Calculated properties

- SiCl adlayer on the Si/Ti-terminated Ti₅Si₃(0001) surface, 1.44 nm² surface supercell: rev-vdW-DF2 (remark: not checked against measurements) mean energy of formation per adspecies at a surface density of 8.3 nm⁻², relative to SiH₄(g), HCl(g) and H₂(g) -1.44 eV, mean energy of formation per adspecies at a surface density of 10.4 nm⁻², relative to SiH₄(g), HCl(g) and H₂(g) -1.25 eV
- monoclinic HfO₂, Os at the Hf position, charge -3, spin 1/2, about C1 symmetry, nucleus: O with 1 Os at 1.97 Å and 2 Hf at 1.98 to 2.10 Å, 1.97 Å from the atom with the most spin: DD-PBE0 on HSE06 geometries (remark: this charge is never the stable one) a_iso(¹⁷O) -2.94 MHz, axial component of the ¹⁷O hyperfine tensor, (A∥ − A_iso)/2 -10.4 MHz, ¹⁷O NQCC -2.28 MHz, Voronoi spin population of the atom 0.072 electrons
- amorphous Al₂O₃ slab carrying 7.2 F atoms per nm² of surface, etch step HBr(g) → Br (on 1 Al) + H (on 1 O), with the surface's O-Al and O-Al parted (HBr splitting its H-Br bond, starting over Al and O), 1.11 nm² supercell: rev-vdW-DF2//r2SCAN+rVV10 (remark: not checked against measurements; a surface atom is also pulled from its site; one patch of a glass that a learned potential made; the surface is metastable, as it has a lower form) reaction energy ΔEr (product relative to isolated reactants) -1.10 eV
- 3-layer stack of α-In2Se3 (fourfold side down) in AbBcA BaAcB AbBcA stacking, stacking notation starts at the bottom, capitals mark anions: rev-vdW-DF2 (remark: not checked against measurements; rough, as the gap is nearly or fully closed; sensitive to the choice of valence shells) interlayer binding energy per van der Waals gap 17.51 meV Å⁻²
- amorphous SiO_x (x = 1.5) in a supercell of composition Si₄₄O₆₆, one He atom, lowest-energy interstitial site of one cell, centre 3.02 Å from the nearest pristine host atom, shortest contact with the host He···O 3.03 Å: r2SCAN on r2SCAN+rVV10 geometries (remark: not checked against measurements; the glass is a bond-switching model) E_sol (vs. free gas, < 0 if bound) 0.00 eV
- VN (space group No. 187), vacancy-assisted Nb migration, substituting for V, as a complex with a vacant V site: PBEsol on r2SCAN geometries (remark: not checked against measurements) solute–vacancy binding energy (positive = attractive) 0.64 eV
- bare (101̄0) surface of wurtzite ZnO, etch step *OH + *OH → *O + H2O(g) (H2O forming from OH and a neighbouring OH; once the site has reacted with 2 HF), 1.34 nm² supercell: r2SCAN+rVV10 (remark: not checked against measurements; other bonds change too; the initial surface may have a lower form) reaction energy (to the separated products, at the best site found) 1.62 eV
- polar orthorhombic (Pca21) ZrO2 with Pr on 12.5% of the cation sites and compensating vacancies on 3.12% of the O sites, stress-free, one quasi-random Zr28Pr4O62 cell: HSE06 on r2SCAN+rVV10 geometries (remark: not checked against measurements; the polar phase is strongly distorted; 4f levels left out) calculated band gap (counting any defect levels) 5.2 eV
- diffusion of the pair of substitutional Si and a vacancy on Al sites in bulk CsCl-type RhAl: PBEsol (remark: not checked against measurements) Em 2.27 eV
- bare Ta(110), ordered monolayer of the carboxylic acid C12H22O2 (R-COOH → RCOO* + ½ H2, R = undec-10-enyl), 5.21 molecules per nm², 2 per cell: r2SCAN+rVV10 on rev-vdW-DF2 geometries (remark: not checked against measurements) work function of the bare surface 5.00 eV
- Ti₂AlN (space group No. 194), V_Ti–B complex: r2SCAN+rVV10 on rescaled r2SCAN geometries (remark: not checked against measurements) base-10 logarithm of the number of vacancies per host atom needed to bind half of the boron atoms at 100 °C -6.3, base-10 logarithm of the number of vacancies per host atom needed to bind half of the boron atoms at 400 °C -4.2, base-10 logarithm of the number of vacancies per host atom needed to bind half of the boron atoms at 800 °C -3.2
- α-quartz SiO₂, Zr at the Si position neighboring interstitial O, charge +1, spin 1/2, about C1 symmetry, nucleus: O with 1 O at 1.31 Å and 1 Si at 1.71 Å, 1.31 Å from the atom with the most spin: HSE06 PAW-sphere p spin population of the atom 0.263 electrons